[OFR2] Ti3Ru4Ni2Al3 (space group P-3m1), P-3m1 order with 67% unlike pairs (remark: doubtful: it includes the strain energy of another functional's geometry): formation energy from the elements = -0.75 eV/atom